DFT results

With SOGGA, we obtain for Cu2B2S2TeSe [C2] a volume of 15.9 Å³/atom.
With GGA-PBEsol, we obtain for a neutral palladium self-interstitial (Pdᵢ) in orthorhombic La₅Pd₂Ga [Fmmm] (32-site supercell, all Δμ = 0 relative to the elemental phases) a formation energy of -0.68 eV.
With SevenNet-0 (machine-learned potential), we obtain for an oxygen-on-boron substitution (O_B) (next to 5 B and 1 C) in rhombohedral B₁₃C₂ (1/52 substitution) a substitution energy of 0.19 eV.
Calculations on rhombohedral Sc₄Pt₂Ag [R3̄m] with SevenNet-0 (machine-learned potential) yield a formation energy of -0.90 eV/atom.